{"formula": "4H-SiC", "case": "arsenic–magnesium complex (As_Si–Mg_Si), 4H polytype, charge 0, spin 1/2, on the quasi-cubic site of Si and the quasi-cubic site of Si, about C1 symmetry, nucleus: C with 3 Si at 1.85 to 1.87 Å and 1 Mg at 2.17 Å, with the most spin", "xc": "DD-PBE0 on HSE06 geometries", "¹³C isotropic hyperfine parameter a_iso [MHz]": 39.6, "anisotropic ¹³C HFC A_aniso (A∥ = A_iso + 2A_aniso) [MHz]": 48.6, "spin density integrated over the atom's Voronoi cell [electrons]": 0.514}